First-principles data

r2SCAN+U predicts that monoclinic MnOF [Pm, monoclinic] has a magnetic moment of 0.9 μ_B/atom.
DFT-r2SCAN predicts that monoclinic La$_3$CoGa [C2/m, monoclinic] has an occupation n_5d per La atom of 2.3, a DOS-weighted average of E − E$_F$ over occupied La 5d states of -1.55 eV, an occupation n_4f per La atom of 0.2, a DOS-weighted average of E − E$_F$ over occupied La 4f states of -1.25 eV, an occupation n_3d per Co atom of 7.9 and a DOS-weighted average of E − E$_F$ over occupied Co 3d states of -1.77 eV.
DFT-r2SCAN predicts that BaWN3 [P21/c] has an atomic volume of 17 Å^3/atom.
DFT-r2SCAN predicts that orthorhombic CrNi$_{14}$Ir [Amm2, orthorhombic] has a Cr-3d N(E$_F$) per eV per Cr atom of 1.16, a Ni-3d N(E$_F$) per eV per Ni atom of 1.03 and an Ir-5d N(E$_F$) per eV per Ir atom of 0.78.